LDA run on Zn₃CTe (Pmmm), at p = 4 GPa finished: near-Fermi-level density of states (DOS, window half-width ≈ 0.2 eV) = 0.205 states/eV per atom
PBEsol run on Ni₅Hg₄Ga (P4/m) finished: near-Fermi-level density of states (DOS, window half-width ≈ 0.2 eV) = 0.613 states/eV per atom
PBE run on YRu₃Si₂ (P6/mmm), lattice parameters set to YRu₃Al₂ values finished: near-Fermi-level density of states (DOS, window half-width ≈ 0.2 eV) = 0.983 states/eV per atom, largest single-site spin moment (m_max) = 0.000 μ_B
PBE+D3(BJ) run on HfTi2S5Se (P3m1) (remark: doubtful) finished: near-Fermi-level density of states (DOS, window half-width ≈ 0.2 eV) = 0.120 states/eV per atom
PBEsol run on Sn₄As₃ (R-3m), under uniaxial strain of +2.4% in the [1-100] direction (remark: doubtful) finished: near-Fermi-level density of states (DOS, window half-width ≈ 0.2 eV) = 0.365 states/eV per atom
LDA run on W₃Re (Immm) finished: near-Fermi-level density of states (DOS, window half-width ≈ 0.2 eV) = 0.654 states/eV per atom, average v_F = 6.256 10⁵ m/s
PBE run on PtCo₂Si₃ (P4/mmm) finished: near-Fermi-level density of states (DOS, window half-width ≈ 0.2 eV) = 0.728 states/eV per atom, spin polarisation near the Fermi level = -43.34 %, largest single-site spin moment (m_max) = 0.389 μ_B
vdW-DF-C09 run on AlNb2AsS4 (P-3m1) (remark: doubtful) finished: near-Fermi-level density of states (DOS, window half-width ≈ 0.2 eV) = 0.179 states/eV per atom
PBEsol run on HfAgGa2 (P4/mmm), +3% biaxial strain in the (001) plane, other dimensions held finished: near-Fermi-level density of states (DOS, window half-width ≈ 0.2 eV) = 0.349 states/eV per atom, average v_F = 6.750 10⁵ m/s
vdW-DF run on FeSi (P6₃/mmc), NiAs-type starting geometry finished: near-Fermi-level density of states (DOS, window half-width ≈ 0.2 eV) = 1.044 states/eV per atom, average v_F = 3.324 10⁵ m/s, energy difference ΔE with respect to the P213 phase = 162.2 meV atom⁻¹
PBE+SOC run on TiMoN₂ (P-3m1), lattice parameters set to ZrMoN₂ values (remark: doubtful) finished: near-Fermi-level density of states (DOS, window half-width ≈ 0.2 eV) = 0.334 states/eV per atom
PBEsol run on AuSn₂ (I4/mmm), (001) in-plane biaxial strain of -2.4% (remark: doubtful: the k-mesh, or the interpolation on it, may be too coarse) finished: near-Fermi-level density of states (DOS, window half-width ≈ 0.2 eV) = 0.344 states/eV per atom, average v_F = 9.617 10⁵ m/s
LDA run on SrAl₄ (I4/mmm) finished: near-Fermi-level density of states (DOS, window half-width ≈ 0.2 eV) = 0.258 states/eV per atom
LAK run on LiMg₂Zn (Fm-3m) finished: near-Fermi-level density of states (DOS, window half-width ≈ 0.2 eV) = 0.242 states/eV per atom, average v_F = 11.59 10⁵ m/s
LDA run on MnFeCo₄Ni₂ (P3m1), (0001) biaxial strain, ε_∥ = +2%, ε_⊥ = 0 finished: near-Fermi-level density of states (DOS, window half-width ≈ 0.2 eV) = 1.269 states/eV per atom, spin polarisation near the Fermi level = -25.73 %, largest single-site spin moment (m_max) = 2.180 μ_B
LDA run on Rb₂CdHfTe₄ (P-6m2) (remark: doubtful) finished: near-Fermi-level density of states (DOS, window half-width ≈ 0.2 eV) = 0.652 states/eV per atom